r2SCAN+rVV10 run on bare NiSi (010) substrate (Pnma axes, b < a, c), Zr atom (bonded to 4 N, and to Ni and Si of the surface) of intact adsorbed Zr(NEtMe)4, coverage 0.44 per nm² (remark: the thin slab distorts; the surface is metastable, as it has a lower form; partly dissociated, with a bond stretched by over 18%) finished: shortest bond length Zr-N = 2.06 Å, longest bond length Zr-N = 2.45 Å, bond length Zr-Ni (to the surface) = 2.99 Å, bond length Zr-Si (to the surface) = 3.09 Å, height above the adsorbate-free surface's top heavy atom = 2.3 Å